According to HSE06, AuAlTe$_{2}$ (I$\bar{4}$2d) has a theoretical band gap E$_{g}$ of 1.16 eV.
According to PBEsol, copper(II) sulphide (CuS) (F$\bar{4}$3m) has a density of electronic states g(E) within roughly 0.2 eV on either side of the Fermi level of 0.785 states/eV per atom and an avg. Fermi velocity v$_{F}$ of 5.125 10⁵ m/s.
At the PBEsol level, LiZn$_{2}$AlO$_{4}$ (I$\bar{4}$2m) (remark: without LO-TO splitting) shows a top zone-centre optical mode of 699 cm-1.
According to r2SCAN, Cd$_{2}$HgSSe$_{2}$ (Cmc2$_{1}$) has a theoretical smallest direct gap of 0.671 eV.